DFT results

Q: What does HISS give for an oxygen vacancy near the a-SiO₂/β-Ga₂O₃(-201) interface (3.1 Å into the amorphous SiO2 from interface 2, at a site bonded to 2 Si, Fermi level at the VBM of β-Ga2O3, against O2 molecules) (remark: one site in one model; not converged with the cell's size; not checked against measurements)?
A: The formation energy (charge +1) is 3.47 eV.

Task: estimate the r2SCAN molecular dynamics result for the recoil ejection of HfF from the surface of rearranged form of bare monoclinic HfO2(001), then modified (O replaced by 2 F: 5.7 per nm²) (kick along the outward normal to the group HfF as a whole, which has 3 Hf-O and 3 Hf-F bonds to the surface and whose Hf lies 1.69 Å below the highest atom, 1.06 nm² cell at 0 K, one trajectory after a recoil of 12.41 eV, the departing fragment being the kicked atoms with any ligands that hung on them, less any that have broken away) (remark: may be off, as the trajectory didn't conserve energy well).
Answer: kinetic energy of the departing fragment along the normal (at 15.74 fs) 11.14 eV, kinetic energy of the departing fragment along the normal (at 32.63 fs) 9.03 eV, kinetic energy of the departing fragment along the normal (at 49.09 fs) 6.87 eV, kinetic energy of the departing fragment along the normal (at 69.67 fs) 4.47 eV, kinetic energy of the departing fragment along the normal (at 99.67 fs) 2.12 eV and kinetic energy of the departing fragment along the normal (at 138.33 fs) 1.37 eV

Q: What does RPBE on rescaled r2SCAN geometries give for a freestanding [110]-oriented nanowire, 0.64 nm in diameter, of AlSc [Pm-3m, no. 221] (8 atoms/cell, cell formula Al₄Sc₄)?
A: The largest atomic magnetic moment is 0.18 μB, the lowest atomic magnetic moment (negative if opposed to the largest) is 0.00 μB and the net sum of the atomic magnetic moments (per 8-atom cell) is 0.60 μB.

Task: estimate the r2SCAN+rVV10 result for (111)-oriented bixbyite Y₂O₃ with 0.5 oxygen atoms per nm² of its clean surface exchanged for bromine at 2 Br per O (cell area 1.94 nm²).
Answer: mean Bader charge (added Br bonded to 3 Y) -0.77 e and mean Br-Y bond length (added Br bonded to 3 Y) 3.000 Å

Q: What does r2SCAN with half a core hole give for an O atom (neighbours In at 2.08 Å (which has 6 O), In at 2.11 Å (6 O), In at 2.14 Å (5 O), In at 2.32 Å (6 O)) in In-Ga-O in the amorphous phase (In:Ga at. ratio 2:1) (defect-free, melt-quenched sample 2, broadened by 1 eV, energy scale aligned to the experimental peak of ZnO) (remark: not checked against measurements; a learned potential made the glass)?
A: The peak cross-section of the O K-edge absorption (1st of 3 peaks) is 0.98 Mb, the peak cross-section of the O K-edge absorption (2nd of 3 peaks) is 0.78 Mb and the peak cross-section of the O K-edge absorption (3rd of 3 peaks) is 1.09 Mb.

Task: estimate the LDA result for the 8-formula-unit BaTiO₃ perovskite supercell with 1 Zn substituted for Ti and 2 La for Ba (energetically preferred among the configurations studied, no residual stress, space group No. 8 (Cm), a ≤ b ≤ c (pseudocubic), monodomain at 0 K with strain held fixed) (remark: the same calculation in r2SCAN+rVV10 missed its lab check; a very soft mode makes the permittivity uncertain along one axis; the cell is polar, so this may be a frozen ferroelectric's response).
Answer: mean static permittivity 229, static permittivity along a 560, static permittivity along b 65.6 and static permittivity along c 65.6

Q: What does r2SCAN+rVV10 give for a loss peak (mostly the O-H stretch of OH bonded to two Zn) in the infrared difference spectrum (after less before, reacting groups only, field normal to the surface, 20 cm-1 line width) of the step O-H* + TiCl4 → O-TiCl3* + HCl on amorphous InGaZnO₄ surface with 6.9 OH groups per nm² (simulation cell of 1.2 nm²) (remark: such values missed their lab check in r2SCAN+rVV10; one small patch, and a learned potential made the glass; the product may have lower forms)?
A: The harmonic wavenumber is 3764 cm-1.

Task: estimate the TASK on r2SCAN geometries result for Si3Ge (P-4m2) with Tl on 3.12% of the Ge sites (3.8×10²⁰ cm⁻³) (ordered alloy, periodic array of neutral dopants, at the undoped r2SCAN lattice, no spin-orbit coupling) (remark: not checked against measurements).
Answer: shift of the valence band edge on doping (aligned at the host's cores) 0.169 eV, spectral weight kept by the valence band edge 80 %, share of the valence band edge on Tl 7.7 %, shift of the conduction band edge on doping (aligned at the host's cores) 0.015 eV, spectral weight kept by the conduction band edge 99 % and share of the conduction band edge on Tl 1.4 %